Computed values

Compound	System	Method	Remark	Result
Σ51 (551)[1-10] symmetric tilt grain boundary in diamond-cubic C	-	DFT-r2SCAN	not checked against measurements	ideal work of separation referenced to relaxed pristine surfaces 7.57 J m⁻²; work of cohesion of the perfect crystal across the grain-boundary planes 10.10 J m⁻²
antipolar orthorhombic (Pbca) Hf0.5Zr0.5O2 doped with 3.12 cat.% Mg, charge-compensated by oxygen vacancies on 1.56% of the O sites	in-plane cell vectors of the polar phase's (111) plane scaled by +1% biaxial strain, own orientation of lowest energy, one special quasi-random Zr16Hf15MgO63 cell	r²SCAN+rVV10	-	effective coordination number (ECN) of Mg 5.9; average bond distance of Mg to its bonded neighbors 2.144 Å; effective coordination number (ECN) of Hf 6.7; average bond distance of Hf to its bonded neighbors 2.136 Å; effective coordination number (ECN) of Zr 6.8; average bond distance of Zr to its bonded neighbors 2.157 Å
gas-phase reaction WOI → WO + I	-	a collision-limit estimate on r²SCAN-D4//PBE0-D3(BJ) with Lindemann falloff	not checked against measurements; spin-orbit coupling is treated only roughly; a ground state's spin is unsure	log10 of the upper-bound rate coefficient in s⁻¹ (300 °C, 100 Pa N2 buffer gas) -21.7
amorphous Si3N4 with 4.3 NH2 and 4.3 NH per nm²	reaction N-H* + MoCl5 → N-MoCl4* + HCl at a full inhibitor layer of CF3COOH (bound by CF3COOH + NH2* → C2O2F3* + NH3; 3.4 per nm²), 1.16 nm² cell, gas at 10 Pa	transition-state theory on rev-vdW-DF2//r²SCAN+rVV10	not checked against measurements; its edge-sharing tetrahedra may be unusually reactive; one patch of a glass that a learned potential made; the slab has a lower form; with estimated vibrations	log10 of the site-normalised net rate (s⁻¹) at 250 °C, parallel reactions not considered -18.4; log10 of the site-normalised net rate (s⁻¹) at 400 °C, parallel reactions not considered -14.7; log10 of the site-normalised net rate (s⁻¹) at 550 °C, parallel reactions not considered -12.4
Ca-doped SrTiO3 perovskite (4 Ca replacing Sr per 8 f.u.)	one quasi-random cell, (001) film clamped to the lattice of LaNiO3, space group Pm	r²SCAN+rVV10	not checked against measurements; for one orientation of the dopants	O contribution to the valence band maximum 0.97; CBM Ti fraction 0.94
reaction Ti(C2H5)CpCl2* → Ti(C2H4)CpCl2* + H* on Al-terminated Al3Ti(110)	-	rev-vdW-DF2	this method missed its lab check; a bond is so stretched that an adsorbate may be little more than its pieces; the barrier may be too low, as DFT didn't follow the whole path; the barrier may be far too high, as the path may not begin at the reactant's lowest pose	activation energy from the adsorbed reactant 0.88 eV
reaction MoCp(CO)2(NO)* → MoCp(CO)(NO)* + CO* on Mo(110) precovered with 4.6 H per nm²	in-plane cell area 1.75 nm²	r²SCAN+rVV10//rev-vdW-DF2	the same calculation in rev-vdW-DF2 missed its lab check on clean surfaces' barriers	activation energy from the adsorbed reactant 0.55 eV; transition-state energy relative to the gas-phase reactant -6.18 eV; ΔΔE_TS (covered − clean, each vs. gas phase) 0.05 eV
(101) surface of α-cristobalite SiO2 with a single-silanol density of 4.9 nm⁻²	C atom (in C4H10AlO4; bonded to H, O and 2 C) of the adsorbed product of the step O-AlMe(OiPr)* + O3 → O-Al(OiPr)(CH2-OOOH)* (earlier: AlMe2(OiPr) monomer binds at O-H and loses Me as CH4), surface coverage 0.61 nm⁻²	PBEsol ΔSCF on r²SCAN+rVV10 geometries	its lab check passed, but had no case like this; the product may have lower forms	C 1s XPS peak position on a binding-energy scale zeroed at the adsorbate-free surface's vacuum level and calibrated with one measured line 291.90 eV
reaction chain-C6* → 2 CCC* on Co/Si-terminated CoSi(100)	chain-C6: a chain of bare carbon atoms	r²SCAN+rVV10//rev-vdW-DF2	the same calculation in rev-vdW-DF2 missed its lab check; the barrier may be far too high, as the path may not begin at the reactant's lowest pose; the slab's lower magnetic state isn't used	activation energy from the adsorbed reactant 1.59 eV
Y-substituted m-phase ZrO2 (P21/c) with an Y cation fraction of 12.5% and a compensating O-vacancy fraction of 3.12%	σ = 0, single SQS configuration, Zr28Y4O62	DFT-HSE06	-	average low-frequency dielectric constant at constant strain 19.0; orientationally averaged ε∞ 4.36; smallest principal value of εr^S (static) 16.6; middle principal static relative permittivity at fixed strain 19.4; largest principal static dielectric constant at fixed strain 21.0
ligand dissociation over Al-terminated RuAl(100) (*Ru(CH3NC(CH3)NCH2) → *Ru + *CH3NC(CH3)NCH2)	-	rev-vdW-DF2	this method missed its lab check	activation energy from the adsorbed reactant 1.37 eV
gas-phase dissociative ionization e⁻ + InCl3(thf) → InCl3 + THF⁺ + 2 e⁻	thf: tetrahydrofuran	B2GP-PLYP-D3(BJ)//ωB97X-D3(BJ)	not checked against measurements	Eth (thermochemical, 0 K) 10.57 eV
monoclinic Ga2O3	copper substituting for gallium, charge +1, spin 3/2, on the Ga site with 6 O at a mean 2.00 Å, about Cs symmetry, nucleus: Ga with 4 O at 1.81 to 1.93 Å, 3.48 Å from the atom with the most spin, mean of 2 alike	DFT-HSE06	the isotropic part lacks core polarization	⁶⁹Ga principal hyperfine coupling constant (smallest in magnitude) -19.0 MHz; intermediate-magnitude principal value of the ⁶⁹Ga hyperfine tensor -19.6 MHz; ⁶⁹Ga principal hyperfine coupling constant (largest in magnitude) -19.9 MHz
Si0.5Ge0.5(100)-(2×1), with one H on each dimer atom	band of the skeletal bend at Mo bonded to Cl, two O and Si (mixed with the Mo-Cl stretch of Cl bonded to Mo; one mode per cell) at the reacting site after the step Si-H* + MoO2Cl2 → Si-MoO2Cl* + HCl, 1.2 nm² cell	DFT-PBEsol	not checked against measurements; one random arrangement of the alloy; the product may have lower forms; rough, from few k-points	IIR per cell (in-plane, x + y) 11 km/mol
the gas-phase ion-pair formation e⁻ + CH2=CHCN → C2H3⁺ + CN⁻ + e⁻	parent molecule: acrylonitrile	ωB97M-V//ωB97X-D3(BJ)	not checked against measurements	Eth (thermochemical, 0 K) 10.18 eV
bare W(110) surface	reaction [CHO2]* + MoCl5 → Cl* + [CHO2]MoCl4* at a full inhibitor layer of HCOOH (bound by HCOOH → CHO2* + ½ H2; 7.4 per nm²), less one molecule per cell,, A = 1.48 nm² per cell	optB88-vdW//r²SCAN+rVV10	not checked against measurements	saddle-point energy relative to the isolated reactants -0.90 eV; activation barrier from the adsorbed state 1.08 eV; reaction energy with the products still adsorbed, referenced to the separated reactants -1.66 eV
Co-substituted m-phase Hf0.5Zr0.5O2 (P21/c) with a Co cation fraction of 3.12% and a compensating O-vacancy fraction of 1.56%	σ = 0, single SQS configuration, Zr16Hf15CoO63	DFT-PBEsol	not checked against measurements	shortest edge length of the pseudo-cubic unit cell 5.117 Å; intermediate pseudocubic lattice parameter 5.182 Å; maximum pseudocubic lattice parameter 5.286 Å
H at the [1-100](11-23) STGB in hcp Ru (tilt axis [1-100], boundary plane (11-23))	0.83 nm² per solute atom	RPBE	only its sign in r2SCAN was checked against measurements	Rice-Wang change in work of separation per solute atom, solute at its most stable site on either fracture surface (negative if embrittling) -0.73 eV
In-Ga-Zn oxide (amorphous, 3:1:1 metal atomic ratio)	In atom (bonded to 6 O; 3.27 Å from the defect) at interstitial H (charge -1; as a hydroxyl; nearest metals In at 2.7 Å, In at 2.7 Å, In at 3.0 Å, In at 3.3 Å and In at 3.5 Å)	HSE06 on r²SCAN geometries	such values missed their lab check, which had only other elements; a learned potential made the glass; it may ionize in a larger cell; metals trap two of the electrons, and in HSE06 such forms are almost never as stable as charge +1	¹¹⁵In NMR quadrupolar coupling parameter C_Q 209 MHz
clean (100) facet of TiN	ordered monolayer of the phosphonic acid C12H27O3P (R-PO(OH)2 → RPO3* + H2, R = dodecyl), areal density 4.48 nm⁻², 2-molecule supercell	BEEF-vdW on rev-vdW-DF2 geometries	not checked against measurements	reaction energy per molecule relative to the uncoated surface and gas-phase molecules (negative = favorable) -2.87 eV; substrate work function before coating 3.14 eV
gas-phase oxidative addition WCp2 + HCl → WHCp2Cl	-	PW6B95-D3(BJ)//ωB97X-D3(BJ)	the same calculation in ωB97M-V missed its lab check on activation energies; strong spin-orbit coupling is left out	singlet TS enthalpy relative to isolated reactants (T = 298 K) 8.6 kJ/mol
Si	germanium-vacancy complex, spin-polarized, total moment 0 μB at charge state +2 and 1 μB at charge state +1	HISS	this method missed its lab check	double donor level (2+/+) above Ev 0.18 eV; double donor level (2+/+) below Ec 1.24 eV
surface reaction cyclo[CCH(O)CH2CH2CCHCH2CH2](ads) → cyclo[CCH(O)CH2CH2CCHCH2CH](ads) + H(ads) on Rh(211)	-	harmonic transition-state theory on optB88-vdW//rev-vdW-DF2	the same calculation in rev-vdW-DF2 missed its lab check on barriers	log10(kf/s⁻¹) at 200 °C 11.0; log10(kf/s⁻¹) at 300 °C 11.4; log10(kf/s⁻¹) at 400 °C 11.7; log10 of the reverse rate coefficient in s⁻¹ per surface site at 300 °C, for unit coverages of the reacting species 5.8
isolated H⁰–Ir⁰ atom pair	lab energies for H on stationary Ir, classical scattering off the repulsive wall of the lowest electronic state found	scalar-relativistic r²SCAN	not checked against measurements	nuclear stopping cross section at 101 eV 1.22 eV Å²; nuclear stopping cross section at 302 eV 1.85 eV Å²; nuclear stopping cross section at 1005 eV 2.41 eV Å²; nuclear stopping cross section at 3016 eV 2.67 eV Å²